* Y₂PdPt (Pmn2₁, orthorhombic): DFT-r2SCAN stiffness matrix element C44 31.8 GPa, stiffness matrix element C55 43.0 GPa, stiffness matrix element C66 40.5 GPa
* NaZr₂AsTe₂ (R-3m, rhombohedral): r²SCAN+rVV10 stiffness matrix element C11 112 GPa, stiffness matrix element C12 41.8 GPa, stiffness matrix element C13 36.3 GPa, stiffness matrix element C33 88.7 GPa, stiffness matrix element C44 36.0 GPa, stiffness matrix element C14 -2.2 GPa
* Sc₂NiAl₈ (P4/mmm, tetragonal): DFT-r2SCAN stiffness matrix element C11 218 GPa, stiffness matrix element C12 33.6 GPa, stiffness matrix element C13 49.5 GPa, stiffness matrix element C33 209 GPa, stiffness matrix element C44 74.3 GPa, stiffness matrix element C66 72.0 GPa
* Zr₂Nb₄Al₃C₃ (C2/c, monoclinic): DFT-r2SCAN stiffness matrix element C44 108 GPa, stiffness matrix element C55 108 GPa, stiffness matrix element C66 108 GPa, stiffness matrix element C15 0.0 GPa, stiffness matrix element C25 0.0 GPa, stiffness matrix element C35 1.4 GPa
* LaMgAuSi₂ (I-4m2, tetragonal): DFT-r2SCAN stiffness matrix element C11 167 GPa, stiffness matrix element C12 42.9 GPa, stiffness matrix element C13 64.9 GPa, stiffness matrix element C33 151 GPa, stiffness matrix element C44 59.6 GPa, stiffness matrix element C66 46.4 GPa
* LiZnPSe₄ (I-4, tetragonal): r²SCAN+rVV10 stiffness matrix element C11 47.2 GPa, stiffness matrix element C12 14.5 GPa, stiffness matrix element C13 26.0 GPa, stiffness matrix element C33 39.4 GPa, stiffness matrix element C44 21.4 GPa, stiffness matrix element C66 12.1 GPa
* Ba₃Ga₃N₅ (C2/c, monoclinic): DFT-r2SCAN stiffness matrix element C44 38.0 GPa, stiffness matrix element C55 33.4 GPa, stiffness matrix element C66 12.5 GPa, stiffness matrix element C15 -2.0 GPa, stiffness matrix element C25 -2.7 GPa, stiffness matrix element C35 -6.3 GPa
* MgZnSe₂ (P-4m2, tetragonal): r²SCAN+rVV10 stiffness matrix element C11 95.7 GPa, stiffness matrix element C12 29.2 GPa, stiffness matrix element C13 49.5 GPa, stiffness matrix element C33 78.5 GPa, stiffness matrix element C44 29.5 GPa, stiffness matrix element C66 12.2 GPa